Calculated properties

Q: What does HSE06 give for ZrCd3 [Pm-3m, No. 221]?
A: The calculated band-gap energy is 0.00 eV.